Calculations on randomly placed interstitial H atoms in Al3Sc in Pm-3m (5.8 per 100 lattice sites, begun on the site that a learned potential chose) with PBEsol (remark: the interstitials may not be on their most stable site) yield a volumetric mass density of 3.06 g/cm3 and a volumetric strain with respect to the ideal crystal with an equal number of sites (error bar of at least 0.5 percentage points) of 1.1 %.
Calculations on solid Zn(tmeda)(OAc)2 (2 formula units per primitive cell of the C2/c molecular crystal) with rev-vdW-DF2 yield a dens. of 1.513 g/cm3 and a unique-axis length of 7.221 Å.
With r2SCAN+rVV10, we obtain for wurtzite AlN with Zn on 8.33% of the cation sites and Ti on 8.33% of the cation sites ((0001) film at -3% biaxial strain, one quasi-random Al40Zn4Ti4N48 cell) a crystallographic density of 3.738 g/cm3, an effective polar phonon frequency (⊥ c) of 684 1/cm and an effective polar phonon frequency along c of 611 1/cm.
With rev-vdW-DF2, we obtain for solid Rh(cod)(C5H5) (hypothetical molecular crystal built by substitution into the Co analogue's structure, P21/c, 4 f.u. per primitive cell) a dens. of 1.766 g/cm3, a unique-axis length of 7.580 Å and a lowest Γ-point optical phonon wavenumber of 39 1/cm.
Calculations on randomly placed interstitial H atoms in WSi2 (tungsten disilicide) in I4/mmm (defect-to-lattice-site ratio 12.2:100) with PBEsol yield a volumetric mass density of 9.65 g/cm3 and a volumetric strain with respect to the ideal crystal with an equal number of sites (error bar of at least 0.5 percentage points) of 3.3 %.
With PBEsol on rescaled r2SCAN cells, we obtain for amorphous W2N (NM calculation) (remark: not checked against measurements; a learned potential made the glass) a mass-to-volume ratio of 16.25 g/cm3.
Calculations on polar orthorhombic (Pca21) Hf0.5Zr0.5O2 with Lu on 6.25% of the cation sites and compensating vacancies on 1.56% of the O sites ((001) layer biaxially strained by -2%, one Hf15Zr15Lu2O63 quasirandom cell, no configurational averaging) with r2SCAN+rVV10 yield a crystallographic density of 8.535 g/cm3 and an effective frequency of the polar lattice vibrations of 322 1/cm.
With r2SCAN+rVV10, we obtain for 6.25% Ce-substituted monoclinic HfO2, P21/c, with dopant layers occupying successive neighbouring cation planes perpendicular to c of the polar phase (Hf30Ce2O64 supercell, cell shape and volume relaxed to zero stress) a crystallographic density of 9.941 g/cm3 and an effective frequency of the polar lattice vibrations of 338 1/cm.